DFT results

| compound | space group | case | method | result | measured |
|---|---|---|---|---|---|
| rutile TiO₂ | - | - | r2SCAN | mass per unit volume 4.25 g/cm³; energy above the convex hull of competing phases 14 meV atom⁻¹; E_coh per atom 6.76 eV atom⁻¹ | density = 4.26 g/cm³ (rutile, specific gravity), cohesive energy = 6.5805 eV per atom (rutile, 0 K) |
| KCuTe | P63/mmc | - | r2SCAN+rVV10 | K0 35 GPa | - |
| FeAs2 | Pnnm | (001) surface, no spin | r2SCAN | surface energy σ 1.58 J m⁻² | - |
| SnCu₅ | F4̄3m, cubic | - | r2SCAN | volume 13.4 A^3/atom | - |
| ZnPt₅As | P4/mmm, tetragonal | - | r2SCAN, from the Fermi surface | mean plasma energy ħω_p 4.27 eV | - |
| NbO2I | Ama2 | - | r2SCAN+rVV10 | calculated band gap 1.03 eV | - |
| V₂TiO₇ | Pa3̄, cubic | - | r2SCAN+U | mass per unit volume 2.76 g/cm³; energy above the convex hull of competing phases -17 meV atom⁻¹ | - |
| 6H-BaRuO3 | P63/mmc | (10-11) surface | r2SCAN | surface energy σ 1.02 J m⁻² | - |
| WYN₃ | C2/c, monoclinic | - | r2SCAN | net magnetization 0.00 μB per atom | - |
| YBaKS₃ | C2/m, monoclinic | - | r2SCAN with the gap of HSE06, with independent particles | extinction coefficient k of the film at 193 nm 1.13; real part of the film's complex refractive index at 193 nm 2.43 | - |
| TaAl₆Ni₁₈TlO₃₀ | R3̄, rhombohedral | temperature: 300 | Boltzmann equation in PET-OMat, on a structure that the potential relaxed and DFT didn't | off-diagonal share of the lattice thermal conductivity at 300 K in an MLIP-based BTE calculation 45.31 %; relative contribution of four-phonon processes to the scattering of heat-carrying modes at 300 K, from the Boltzmann transport equation with a machine-learned potential 11.5 %; κ-weighted median phonon MFP (MLIP, BTE, 300 K) 10.4 nm; lattice thermal conductivity along the a axis at 300 K from the Boltzmann transport equation with a machine learning interatomic potential 1.81 W/(m K); lattice thermal conductivity along the b axis at 300 K from the Boltzmann transport equation with a machine-learning potential 1.81 W/(m K); κL,c(300 K) from MLIP + phonon BTE 2.09 W/(m K) | - |
| Th₃As₂Se | Immm, orthorhombic | - | r2SCAN+rVV10 | K0 108 GPa | - |
| CuRu3O12 | R3c | - | r2SCAN+U with the gap of HSE06, with independent particles | extinction coefficient k of the film at 193 nm 1.07; real part of the film's complex refractive index at 193 nm 1.44 | - |
| MgLiNa₂B₆C₆ | P312, trigonal | - | isotropic Eliashberg theory in PBEsol | superconducting transition temperature from isotropic Eliashberg theory 21.6 K | - |
| Nb₂NaRbSe₄ | P3̄m1, trigonal | start: r²SCAN, carriers: electrons | G₀W₀@r2SCAN, with spin-orbit coupling where it matters, averaged at 300 K, over all directions | ⟨me*⟩ (G₀W₀) 0.92 m_0 | - |
| AgTa₂B₃ | P3̄m1, trigonal | - | r2SCAN+rVV10 | E_f -0.52 eV atom⁻¹ | - |
| CuInGe2N4 | I-4 | (123) surface | r2SCAN+rVV10 | surface energy σ 2.11 J m⁻² | - |
| SiTe₂ | Ibam, orthorhombic | - | HSE06 | volume 40.6 A^3/atom | - |
| Ti₂Ac₂O₇ | Pnma, orthorhombic | - | r2SCAN | calculated band gap 3.19 eV | - |
| Ga₂BaSiS₆ | P1, triclinic | - | r2SCAN | volume 23.3 A^3/atom | - |
| ZnCd₃Au₄ | P4/mmm, tetragonal | start: r²SCAN | G₀W₀@r2SCAN | hot-electron lifetime at 2 eV (G0W0) 19.6 fs; λ_IMFP of electrons at an energy of 2 eV (G0W0) 27.9 nm; τh at 2 eV (G₀W₀) 16.5 fs; hot-hole inelastic mean free path λh at 2 eV from one-shot GW 19.5 nm; λ_IMFP of electrons at an energy of 5 eV (G0W0) 5.0 nm | - |
| Re₃TaC₂ | P6̄m2, hexagonal | - | r2SCAN | signed spin polarisation of the current (majority +, minority −) 0.00 %; ωp,min over all directions 2.95 eV; maximum plasma frequency over all directions 4.16 eV; ρλ 14.8 10⁻¹⁶ Ω m²; resistivity–mean free path product along the most favorable axis 12.9 10⁻¹⁶ Ω m²; worst-axis ρλ product 21.3 10⁻¹⁶ Ω m² | - |
| IrAlO₃(0001) slab | P6₃/mmc, hexagonal | - | r2SCAN | IP 5.37 eV | - |
| Ca3Ni2Ga3 | Cmcm | - | r2SCAN | ratio of the second-largest to the largest principal plasma energy 0.57; solar absorptivity of a planar surface 36 %; visible light transmittance of a film 10 nm thick 33 %; plasmonic quality factor −ε1/ε2 at 633 nm 0.37; spectral reflectance at 633 nm 59 %; polarization contrast in reflectance at 633 nm 18 points | - |